Calculated properties

At the rev-vdW-DF2 on r2SCAN+rVV10 geometries level, the reaction Si-Si + CH3OH → Si-OCH3 + H-Si of one molecule with one Si-Si bond in a-Si:H with 10 at.% H (H<sub>12</sub>Si<sub>108</sub> model) (at one 2.47 Å bond selected for its low-energy transition state, attacked Si coordinated to 4 Si, leaving Si to 4 Si at 102°, 104° and 135° to that bond) (remark: the same calculation in r2SCAN+rVV10 missed its lab check on reaction energies; a learned potential made the glass; some cells of the glass have a lower form) shows a Δ<sub>r</sub>E relative to the infinitely separated molecule and glass, negative if exoergic of -0.12 eV.